Simulation summary

rev-vdW-DF2 predicts that the formation of CH3CH(CH3)CH3* and Al* from Al(CH3CH(CH2)CH3)* and H* on the Al/Ni-terminated (110) surface of NiAl has a breaking Al-C bond distance at the TS of 2.25 Å, a forming C-H bond distance at the TS of 1.45 Å, a magnitude of the imaginary vibrational wavenumber at the saddle point, slab kept rigid of 1236 cm-1, a net adsorbate charge at the transition state from Bader analysis of 0.60 e and a ΔE_ZPE‡ for the forward reaction of -0.04 eV. rev-vdW-DF2 gives splitting of Al(C2H5)I2* into AlI2* and C2H5* on Al-terminated γ-TiAl(110) (remark: the saddle has no imaginary mode on a rigid slab) a breaking Al-C bond distance at the TS of 2.53 Å, a net adsorbate charge at the transition state from Bader analysis of -1.37 e and a ΔE_ZPE‡ for the forward reaction of -0.01 eV.